Simulation summary

Within PBEsol, A15 V3Ir (+2.4% biaxial (110) strain at constant perpendicular cell length) is found to have a strain energy per atom of 26.18 meV atom⁻¹ and an average in-plane normal stress (+ tensile, − compressive) of 12.69 GPa.

Within SevenNet-l3i5 (machine-learned potential), W4Ag (#87) is found to have a volume of 16.5 A^3/atom.

Co3Pt2PdNi2 (#47) was studied in r2SCAN-L, where its magnetization M equals 1.03 μ_B/atom.

Zr2SOH2Br2 (#6) was studied in rev-vdW-DF2, where its orientationally averaged effective hole mass (harmonic average) equals 0.996 m_0, its polycrystalline shear modulus in the Voigt-Reuss-Hill approximation equals 25.22 GPa, its Young's modulus E in the Hill approximation equals 63.43 GPa, its median optical excitation energy equals 5.379 eV and its νH equals 0.258.

Within PBEsol+DMFT, NiZn7 (#225) ((111)-plane biaxial strain: -3.6%) is found to have a largest persistent d-electron local moment in the paramagnet of 0.040 μ_B, a maximum equal-time d-shell moment of 0.871 μ_B and a mass enhancement m*/m of 1.070.

Mg2TlSbN4 (#31) (same cell size and shape as Mg2InSbN4) was studied in HSE06, where its nearest-neighbor distance averaged over all atoms equals 2.027 angstrom and its average distance from the Tl site to its 4 nearest neighbors equals 2.222 angstrom.

Within PBEsol, V2WRe2 (#166) is found to have a wavenumber of the lowest-lying optical phonon at the Brillouin zone centre (negative if imaginary) of 164.9 1/cm.

ScAuIn5 (P4/mmm) (-3% uniaxial strain along [001], other dimensions held) was studied in LDA, where its density of states within about 0.2 eV of the Fermi energy equals 0.450 states/eV per atom.

Within PBEsol+SOC, MnGe2 (#123) (FM) is found to have a magnetization M of 0.22 μ_B/atom.

Within PBEsol, Ta2NbMo3 (#166) is found to have a stiffness matrix element C33 of 334.7 GPa, a stiffness matrix element C44 of 65.30 GPa, a νH of 0.364, an aggregate compressional wave velocity VP of 5.217 km/s, a polycrystalline transverse sound velocity of 2.413 km/s and a ΘD (elastic) of 314.7 K.

C12F8N4S2 (#12) (under 1.5 GPa pressure) was studied in r2SCAN+D3(BJ), where its cell length a equals 9.943 angstrom, its unit-cell edge length b equals 5.932 angstrom, its unit-cell parameter c equals 10.26 angstrom, its mass density equals 2.285 g/cc, its nearest-neighbor distance averaged over all atoms equals 1.357 angstrom and its distance from fluorine to the closest atom in its first coordination shell equals 1.300 angstrom.

Ru3Co (#71) (same cell size and shape as Fe3Co) was studied in r²SCAN, where its nearest-neighbor distance averaged over all atoms equals 2.373 angstrom and its average distance from the Ru site to its 8 nearest neighbors equals 2.490 angstrom.